Simulation summary

Q: What does GGA-PBEsol give for Ge1 La1 Ni2 Si1 (Fmm2)?
A: The mixing energy relative to LaNi2Ge2 and LaNi2Si2 in the I4/mmm structure is -0.268 meV/atom.